r2SCAN+rVV10 run on Ca5PoSe4 (I4/m) finished: electric field gradient (EFG) Vzz at polonium nuclei = -6.75 ×10²¹ V/m², quadrupole asymmetry parameter for polonium = 0.00, electric field gradient (EFG) Vzz at selenium nuclei = -1.73 ×10²¹ V/m², quadrupole asymmetry parameter for selenium = 0.10
r2SCAN+U run on WO(PO4) (P212121) finished: electric field gradient (EFG) Vzz at tungsten nuclei = -5.44 ×10²¹ V/m², quadrupole asymmetry parameter for tungsten = 0.59, electric field gradient (EFG) Vzz at phosphorus nuclei = 1.10 ×10²¹ V/m², quadrupole asymmetry parameter for phosphorus = 0.51
r2SCAN run on tetragonal Al2 Ni1 S4 (P4_122, tetragonal) finished: electric field gradient (EFG) Vzz at nickel nuclei = 0.56 ×10²¹ V/m², quadrupole asymmetry parameter for nickel = 0.82, absolute value of the nuclear quadrupole coupling constant of nickel = 2.20 MHz, highest Ni NQR frequency = 1.22 MHz
r2SCAN run on orthorhombic Ga4 La2 Ni5 (Fmmm, orthorhombic) finished: electric field gradient (EFG) Vzz at lanthanum nuclei = -8.50 ×10²¹ V/m², quadrupole asymmetry parameter for lanthanum = 0.71, absolute value of the nuclear quadrupole coupling constant of lanthanum = 42.4 MHz, highest La NQR frequency = 8.58 MHz, electric field gradient (EFG) Vzz at gallium nuclei = -8.27 ×10²¹ V/m², quadrupole asymmetry parameter for gallium = 0.30
r2SCAN run on cubic sodium octafluoroprotactinate(V) (Pm-3m, cubic) finished: electric field gradient (EFG) Vzz at sodium nuclei = 0.198 ×10²¹ V/m², quadrupole asymmetry parameter for sodium = 0.00, absolute value of the nuclear quadrupole coupling constant of sodium = 0.499 MHz, highest Na NQR frequency = 0.249 MHz, electric field gradient (EFG) Vzz at protactinium nuclei = 0.00 ×10²¹ V/m², electric field gradient (EFG) Vzz at fluorine nuclei = 4.60 ×10²¹ V/m²
r2SCAN run on orthorhombic Cl1 Fr1 O4 (Pnma, orthorhombic) finished: electric field gradient (EFG) Vzz at francium nuclei = -6.69 ×10²¹ V/m², quadrupole asymmetry parameter for francium = 0.18, electric field gradient (EFG) Vzz at chlorine nuclei = -0.27 ×10²¹ V/m², quadrupole asymmetry parameter for chlorine = 0.90, absolute value of the nuclear quadrupole coupling constant of chlorine = 0.538 MHz, highest Cl NQR frequency = 0.303 MHz
r2SCAN run on tetragonal Mn3 Ni1 Rh12 (P4/mmm, tetragonal) finished: electric field gradient (EFG) Vzz at nickel nuclei = 0.39 ×10²¹ V/m², quadrupole asymmetry parameter for nickel = 0.00, absolute value of the nuclear quadrupole coupling constant of nickel = 1.54 MHz, highest Ni NQR frequency = 0.771 MHz
r2SCAN+U run on monoclinic Cr2 F6 Li1 (Pc, monoclinic) finished: electric field gradient (EFG) Vzz at lithium nuclei = 0.062 ×10²¹ V/m², quadrupole asymmetry parameter for lithium = 0.93, absolute value of the nuclear quadrupole coupling constant of lithium = 0.060 MHz, highest Li NQR frequency = 0.034 MHz
r2SCAN+rVV10 run on C4H6CuN6Na2O4 (P2/c) finished: electric field gradient (EFG) Vzz at sodium nuclei = 1.08 ×10²¹ V/m², quadrupole asymmetry parameter for sodium = 0.37, absolute value of the nuclear quadrupole coupling constant of sodium = 2.71 MHz, highest Na NQR frequency = 1.38 MHz, electric field gradient (EFG) Vzz at copper nuclei = -7.96 ×10²¹ V/m², quadrupole asymmetry parameter for copper = 0.09
r2SCAN+rVV10 run on orthorhombic B1 Na2 Rb1 S3 (Pmmn, orthorhombic) finished: electric field gradient (EFG) Vzz at rubidium nuclei = -5.39 ×10²¹ V/m², quadrupole asymmetry parameter for rubidium = 0.02, absolute value of the nuclear quadrupole coupling constant of rubidium = 17.4 MHz, highest Rb NQR frequency = 8.69 MHz, electric field gradient (EFG) Vzz at sodium nuclei = 0.75 ×10²¹ V/m², quadrupole asymmetry parameter for sodium = 0.03
r2SCAN run on monoclinic Ir1 Mg1 O6 Y2 (P2_1/c, monoclinic) finished: electric field gradient (EFG) Vzz at yttrium nuclei = -7.18 ×10²¹ V/m², quadrupole asymmetry parameter for yttrium = 0.49, electric field gradient (EFG) Vzz at magnesium nuclei = 0.72 ×10²¹ V/m², quadrupole asymmetry parameter for magnesium = 0.79, absolute value of the nuclear quadrupole coupling constant of magnesium = 3.47 MHz, highest Mg NQR frequency = 0.950 MHz
r2SCAN run on monoclinic C2 N3 Ti8 (C2/m, monoclinic) finished: electric field gradient (EFG) Vzz at carbon nuclei = 0.59 ×10²¹ V/m², quadrupole asymmetry parameter for carbon = 0.03